Computed values

| Crystal | System | Functional | Remark | Result |
|---|---|---|---|---|
| MoO$_{2}$Cl$_{2}$ adsorbed on Mo-precovered (17.7 nm⁻²) Si-terminated Mo$_{3}$Si(110) | 1.35 nm² cell | optB88-vdW//rev-vdW-DF2 | the same calculation in rev-vdW-DF2 missed its lab check on clean surfaces; an adsorbed state may be short-lived; it may split as it lands | E$_{ads}$ (negative if bound) -7.31 eV |
| SiH$_{2}$Cl$_{2}$ on GaN(10$\bar{1}$0) with every surface Ga bonded to one F and every surface N bonded to one H | coverage 1.01 per nm², intact | HSE06-D3//r²SCAN+rVV10 | not checked against measurements; at best metastable, as a reacted form is lower in r2SCAN+rVV10 | adsorption energy E$_{ads}$ (negative = exothermic) -0.58 eV |
| dicarbonyl(cyclopentadienyl)cobalt adsorbed on bare platinum (111) | coverage 0.94 per nm², intact | rev-vdW-DF2 | the same calculation in r2SCAN+rVV10 missed its lab check | adsorption energy E$_{ads}$ (negative = exothermic) -2.72 eV |
| EtOH adsorbed on AlN(10-10), with one NH2 on each top Al and one H on each top N | coverage 1.08 per nm², intact | HSE06-D3//r²SCAN+rVV10 | not checked against measurements | adsorption energy E$_{ads}$ (negative = exothermic) -0.61 eV |
| MoO2Cl2 adsorbed on Mo(321) precovered with 16.2 B per nm² | 1.11 nm² cell | optB88-vdW//rev-vdW-DF2 | the same calculation in rev-vdW-DF2 missed its lab check on clean surfaces; it may split as it lands; the search may have missed a lower arrangement of the layer | E$_{ads}$ (negative if bound) -3.46 eV |
| octafluorocyclobutane adsorbed on bare Al(111) | coverage 0.91 per nm², intact | r²SCAN+rVV10 | this method missed its lab check | adsorption energy E$_{ads}$ (negative = exothermic) -0.29 eV |
| CH$_{3}$CH$_{2}$OH adsorbed on Ru(0001) with an Cl precoverage of 5.9 nm⁻² | 1.02 nm² cell | optB88-vdW//rev-vdW-DF2 | the same calculation in rev-vdW-DF2 missed its lab check on clean surfaces | E$_{ads}$ (negative if bound) -1.12 eV; ΔΔE_ads vs. clean surface (positive = weaker binding) -0.24 eV |
| Al(C2H5)3 adsorbed on Al-terminated Al3Ta(110) precovered with 2.9 N(CH3)2 per nm² | 1.4 nm² cell | rev-vdW-DF2 | this method missed its lab check on clean surfaces; it may split as it lands | E$_{ads}$ (negative if bound) -0.64 eV |
| AlMe2(OiPr) adsorbed on amorphous HfO2 with 6.7 F per nm² | coverage 0.84 per nm², intact | r²SCAN+rVV10 | not checked against measurements; one small patch, and a learned potential made the glass; counts from the monomer, though the vapour can be largely dimers; the surface is metastable, as it has a lower form | adsorption energy E$_{ads}$ (negative = exothermic) -2.85 eV |
| B$_{2}$H$_{6}$ on clean β-Si$_{3}$N$_{4}$(0001) | coverage 0.67 per nm², intact | rev-vdW-DF2//r²SCAN+rVV10 | not checked against measurements; the surface is metastable, as it has a lower form; at best metastable, as a reacted form is lower in r2SCAN+rVV10 | adsorption energy E$_{ads}$ (negative = exothermic) -0.75 eV |
| SiH$_{3}$Cl on Co/Si-terminated CoSi(100) with 4.3 preadsorbed PF$_{3}$ per nm² | 1.17 nm² cell | rev-vdW-DF2 | this method missed its lab check on clean surfaces; it may split as it lands | E$_{ads}$ (negative if bound) -1.08 eV; ΔΔE_ads vs. clean surface (positive = weaker binding) 0.48 eV |
| WF$_{6}$ over fluorinated c-Y$_{2}$O$_{3}$(111) (bixbyite, 9.3 F per nm²) | coverage 0.52 per nm², intact | r²SCAN+rVV10 | not checked against measurements; one of several forms of this termination | adsorption energy E$_{ads}$ (negative = exothermic) -2.46 eV |
| Zr(NEtMe)4 adsorbed on hydroxylated wurtzite ZnO(0001), with 5.6 bridging OH per nm² | coverage 0.69 per nm², intact | HSE06-D3//r²SCAN+rVV10 | not checked against measurements; partly dissociated, with a bond stretched by over 18%; the slab has an unscreened polarization field; a bond of the surface opens | adsorption energy E$_{ads}$ (negative = exothermic) -2.83 eV |
| H$_{2}$O adsorbed on (111)-oriented, Ni/Si-terminated NiSi after prior adsorption of 13.0 O atoms per nm² | 1.16 nm² cell | RPBE//rev-vdW-DF2 | the same calculation in rev-vdW-DF2 missed its lab check on clean surfaces; the surface itself rearranges; the layer rearranges into a lower form than its reference; the layer has a lower arrangement that the search missed; may include a further rebuilding of the surface | E$_{ads}$ (negative if bound) -0.41 eV; ΔΔE_ads vs. clean surface (positive = weaker binding) -0.20 eV |
| C2H4 adsorbed on Al-terminated NiAl(100) | - | RPBE//rev-vdW-DF2 | the same calculation in rev-vdW-DF2 missed its lab check | E$_{ads}$ (negative if bound) -1.25 eV; reaction energy of formation from gaseous CH$_{4}$ and gaseous H$_{2}$ 1.18 eV |
| TEAL on bare Cu(100) | coverage 0.99 per nm², intact | r²SCAN+rVV10 | this method missed its lab check; counts from the monomer, though the vapour can be largely dimers | adsorption energy E$_{ads}$ (negative = exothermic) -1.79 eV |
| Al(CH3CH(CH2)CH3)Cl2 adsorbed on Al/Cu-terminated η2-CuAl(001) (axes b < c < a) | - | optB88-vdW//rev-vdW-DF2 | the same calculation in rev-vdW-DF2 missed its lab check | E$_{ads}$ (negative if bound) -2.33 eV; ΔE$_{f}$ [Al(s), CH$_{4}$(g), HCl(g), H$_{2}$(g) reference] -2.20 eV |
| cyclic CH$_{2}$CH$_{2}$CH$_{2}$CH$_{2}$CH$_{2}$ adsorbed on the Si-terminated HfSi(210) surface (lattice parameters b < c < a) | - | rev-vdW-DF2 | this method missed its lab check | E$_{ads}$ (negative if bound) -0.59 eV; reaction energy of formation from gaseous CH$_{4}$ and gaseous H$_{2}$ 2.86 eV |
| HfCp2Cl2 adsorbed on hydroxylated monoclinic ZrO2(-111), with 4.5 bridging OH per nm² | coverage 0.75 per nm², intact | HSE06-D3//r²SCAN+rVV10 | not checked against measurements; partly dissociated, with a bond stretched by over 18%; at best metastable, as a reacted form is lower in r2SCAN+rVV10; a bond of the surface opens | adsorption energy E$_{ads}$ (negative = exothermic) -2.16 eV |
| HF adsorbed on F-precovered (14.9 nm⁻²) Al-terminated RuAl(100) | 1.07 nm² cell | r²SCAN+rVV10//rev-vdW-DF2 | the same calculation in rev-vdW-DF2 missed its lab check on clean surfaces; the surface itself rearranges | E$_{ads}$ (negative if bound) -0.37 eV |
| Rh(acac)(cod) adsorbed on Rh(211) precovered with 1.1 acac per nm² | 1.78 nm² cell, acac: acetylacetonate, cod: 1,5-cyclooctadiene | RPBE//rev-vdW-DF2 | the same calculation in rev-vdW-DF2 missed its lab check on clean surfaces | E$_{ads}$ (negative if bound) 0.33 eV; ΔΔE_ads vs. clean surface (positive = weaker binding) 0.49 eV |
| AlI3 adsorbed on Al-terminated θ-CuAl2(001) precovered with 2.2 acac per nm² | 1.83 nm² cell, acac: acetylacetonate | rev-vdW-DF2 | this method missed its lab check on clean surfaces; the layer rearranges into a higher form than its reference, and a lower one may exist; the layer has a lower arrangement that the search missed | E$_{ads}$ (negative if bound) -1.34 eV |
| H$_{2}$O$_{2}$ on Si(111) whose top Si atoms each carry one Cl | coverage 0.87 per nm², intact | HSE06-D3//r²SCAN+rVV10 | not checked against measurements; at best metastable, as a reacted form is lower in r2SCAN+rVV10 | adsorption energy E$_{ads}$ (negative = exothermic) -0.16 eV |
| SiH$_{3}$Cl adsorbed on Cl-precovered (9.2 nm⁻²) Si-terminated TaSi$_{2}$(10$\bar{1}$2) | 1.53 nm² cell | optB88-vdW//rev-vdW-DF2 | the same calculation in rev-vdW-DF2 missed its lab check on clean surfaces; the surface itself rearranges; the layer rearranges into a lower form than its reference; may include a further rebuilding of the surface; the layer is metastable | E$_{ads}$ (negative if bound) -0.36 eV |